Calculated properties

At the DFT-r2SCAN level, a two-dimensional structure of MoReTe4 shows a mean nearest-neighbour distance of 2.691 Å, a thickness excluding van der Waals radii of 4.004 Å, a cell parameter a of 3.450 Å, a b of 6.361 Å and a mean Re-site bond distance (CN = 8) of 2.778 Å.

According to r²SCAN+D3(BJ), Ca6SO2Br6 (No. 162) (on the lattice of Ca6SO2Cl6) has a mean nearest-neighbour distance of 2.612 Å and a mean Br-site bond distance (CN = 3) of 2.786 Å.

According to DFT-HSE06, Zn5MgSe2Te4 (No. 156) (+2.25% uniaxial strain along [1-100], other dimensions held) has a mean nearest-neighbour distance of 2.597 Å, a shortest center-to-vertex distance in the Te coordination polyhedron of 2.651 Å and a longest center-to-vertex distance in the Te coordination polyhedron of 2.809 Å.

According to DFT-PBEsol, GaIn4Sb5 (No. 82) (+4.5% shear strain between [001] and [100]) has a mean nearest-neighbour distance of 2.731 Å, a shortest center-to-vertex distance in the In coordination polyhedron of 2.800 Å and a longest center-to-vertex distance in the In coordination polyhedron of 2.844 Å.

At the DFT-r2SCAN level, In3Hg2Au3Se8 (No. 81) (on the lattice of Ag3Hg2In3Se8) shows a mean nearest-neighbour distance of 2.631 Å and a mean Au-site bond distance (CN = 4) of 2.620 Å.

At the DFT-r2SCAN level, CaScAl6 (P4/mmm) (+3% biaxial strain in the (001) plane, other dimensions held) shows a mean nearest-neighbour distance of 2.971 Å, a shortest center-to-vertex distance in the Sc coordination polyhedron of 2.945 Å and a longest center-to-vertex distance in the Sc coordination polyhedron of 3.047 Å.

According to DFT-PBEsol, V2ErRb3O8 (No. 164) (on the lattice of K3ErV2O8) has a mean nearest-neighbour distance of 1.953 Å and an average distance from the Rb site to the atoms in its nearest-neighbour shell of 2.901 Å.

At the DFT-r2SCAN level, CdGa4P4Se (R3m) (on the lattice of CdIn4P4Se) shows a mean nearest-neighbour distance of 2.537 Å and a mean Ga-site bond distance (CN = 4) of 2.542 Å.

According to DFT-r2SCAN, Ca3Ag2Ga (P4/mmm) (+2% biaxial strain in the (100) plane, other dimensions held) has a mean nearest-neighbour distance of 3.220 Å, a shortest center-to-vertex distance in the Ag coordination polyhedron of 3.232 Å and a longest center-to-vertex distance in the Ag coordination polyhedron of 3.235 Å.

At the DFT-r2SCAN level, ZrCo5NiGe6 (Cmm2) (+2% biaxial strain in the (010) plane, other dimensions held) shows a mean nearest-neighbour distance of 2.479 Å, a shortest center-to-vertex distance in the Ge coordination polyhedron of 2.445 Å and a longest center-to-vertex distance in the Ge coordination polyhedron of 2.695 Å.

At the DFT-r2SCAN level, Ga5InB2P8 (No. 160) (+1.6% uniaxial strain along [0001], other dimensions held) shows a mean nearest-neighbour distance of 2.238 Å, a shortest center-to-vertex distance in the B coordination polyhedron of 1.971 Å and a longest center-to-vertex distance in the B coordination polyhedron of 1.972 Å.

At the DFT-PBEsol level, ZnPd3Sc2Si4 (No. 115) (on the lattice of Y2Pd3ZnSi4) shows a mean nearest-neighbour distance of 2.527 Å and a mean Sc-site bond distance (CN = 16) of 3.175 Å.

At the DFT-HSE06 level, AgCuIn2S4 (I-42m) (+3.38% shear strain between [001] and [110]) shows a mean nearest-neighbour distance of 2.398 Å, a shortest center-to-vertex distance in the In coordination polyhedron of 2.479 Å and a longest center-to-vertex distance in the In coordination polyhedron of 2.489 Å.

According to DFT-r2SCAN, Pt3V (No. 59) (on the lattice of NbPt3) has a mean nearest-neighbour distance of 2.756 Å and a mean V-site bond distance (CN = 12) of 2.803 Å.

At the DFT-PBEsol level, NbFeBC (P4/nmm) (on the lattice of HfFeBC) shows a mean nearest-neighbour distance of 1.846 Å and a mean Nb-site bond distance (CN = 5) of 2.312 Å.

At the DFT-r2SCAN level, RhLa3Te2 (No. 139) (on the lattice of La3RhSe2) shows a mean nearest-neighbour distance of 2.858 Å and a mean Te-site bond distance (CN = 6) of 3.143 Å.

At the DFT-r2SCAN level, Pb4SSeTe2 (No. 74) (+3% shear strain between [010] and [001]) shows a mean nearest-neighbour distance of 3.097 Å, a shortest center-to-vertex distance in the S coordination polyhedron of 3.040 Å and a longest center-to-vertex distance in the S coordination polyhedron of 3.053 Å.

At the DFT-HSE06 level, GaCa2BaO4F (No. 140) (on the lattice of BaSr2GaO4F) shows a mean nearest-neighbour distance of 2.185 Å and a mean Ca-site bond distance (CN = 8) of 2.590 Å.

At the DFT-r2SCAN level, ZrHf4Co (P4/mmm) (+2.4% uniaxial strain along [001], other dimensions held) shows a mean nearest-neighbour distance of 2.935 Å, a shortest center-to-vertex distance in the Zr coordination polyhedron of 3.172 Å and a longest center-to-vertex distance in the Zr coordination polyhedron of 3.282 Å.

According to DFT-r2SCAN, Ga2SrAs2 (No. 194) (on the lattice of SrGa2P2) has a mean nearest-neighbour distance of 2.550 Å and a mean As-site bond distance (CN = 3) of 2.465 Å.

According to DFT-r2SCAN, MnGa2Al6 (P-62m) (+2% uniaxial strain along [0001], other dimensions held) has a mean nearest-neighbour distance of 2.533 Å, a shortest center-to-vertex distance in the Ga coordination polyhedron of 2.672 Å and a longest center-to-vertex distance in the Ga coordination polyhedron of 2.798 Å.

At the DFT-r2SCAN level, TiSe (No. 194) (on the lattice of TiPo) shows a mean nearest-neighbour distance of 2.888 Å and a mean Se-site bond distance (CN = 6) of 2.888 Å.

At the DFT-HSE06 level, stannite SnZnCu2S4 (+2.25% uniaxial strain along [110], other dimensions held) shows a mean nearest-neighbour distance of 2.355 Å, a shortest center-to-vertex distance in the S coordination polyhedron of 2.340 Å and a longest center-to-vertex distance in the S coordination polyhedron of 2.432 Å.

According to DFT-r2SCAN, Ni4IrW (No. 216) (-1.5% biaxial strain in the (001) plane, other dimensions held) has a mean nearest-neighbour distance of 2.409 Å, a shortest center-to-vertex distance in the Ni coordination polyhedron of 2.277 Å and a longest center-to-vertex distance in the Ni coordination polyhedron of 2.295 Å.

At the DFT-PBEsol level, CuNpCsS3 (No. 63) (+3% uniaxial strain along [010], other dimensions held) shows a mean nearest-neighbour distance of 2.560 Å, a shortest center-to-vertex distance in the S coordination polyhedron of 2.276 Å and a longest center-to-vertex distance in the S coordination polyhedron of 2.649 Å.

According to DFT-r2SCAN, ZnHg2S2Se (No. 107) (on the lattice of Cd2ZnS2Se) has a mean nearest-neighbour distance of 2.555 Å and a mean Hg-site bond distance (CN = 6) of 2.747 Å.

According to r²SCAN+D3(BJ), MgSc2S4 (R-3m) (+5.4% shear strain between [11-20] and [1-100]) has a mean nearest-neighbour distance of 2.413 Å, a shortest center-to-vertex distance in the S coordination polyhedron of 2.341 Å and a longest center-to-vertex distance in the S coordination polyhedron of 2.477 Å.

According to DFT-r2SCAN, V2MnPd9 (P4/mmm) (on the lattice of Nb2MnPd9) has a mean nearest-neighbour distance of 2.728 Å and a mean V-site bond distance (CN = 12) of 2.765 Å.

According to DFT-r2SCAN, Co2NbB4 (No. 71) (on the lattice of CrCo2B4) has a mean nearest-neighbour distance of 1.883 Å and a mean Nb-site bond distance (CN = 12) of 2.306 Å.

According to DFT-HSE06, MgSb4O8 (No. 2) (on the lattice of MgBi4O8) has a mean nearest-neighbour distance of 2.048 Å and a mean Sb-site bond distance (CN = 6) of 2.325 Å.

According to DFT-r2SCAN, Sc6C2N (No. 12) (on the lattice of Y6C2N) has a mean nearest-neighbour distance of 2.360 Å and a mean Sc-site bond distance (CN = 3) of 2.387 Å.

According to DFT-r2SCAN, AgCu (R-3m) (+1.5% uniaxial strain along [0001], other dimensions held) has a mean nearest-neighbour distance of 2.735 Å, a shortest center-to-vertex distance in the Ag coordination polyhedron of 2.735 Å and a longest center-to-vertex distance in the Ag coordination polyhedron of 2.777 Å.